Simulation summary

Al2SeS [Pmn2_1, orthorhombic]
functional: DFT (PBE)
crystal density: 2.679 g/cc
⟨dNN⟩: 2.358 Å
length of lattice vector a: 3.752 Å
cell parameter along the b axis: 5.814 Å
unit-cell parameter c: 9.375 Å
mean distance between the aluminum site and the 4 closest atoms: 2.443 Å

YScAlN3 [P3m1, trigonal]
functional: PET-MAD-S 1.6+D3(BJ) (machine-learned potential)
frequency of the lowest Γ-point optical mode (negative values denote imaginary frequencies): 155.5 cm-1

ilmenite-type ZnTiO3 [R-3]
functional: DFT-LDA
calculated direct band gap: 3.039 eV
experimental value: band gap = 3.1 eV

SnGeO4 [Pmn2_1, orthorhombic], +4.5% axial strain in the [100] direction
functional: DFT-LDA
calculated direct band gap: 0.643 eV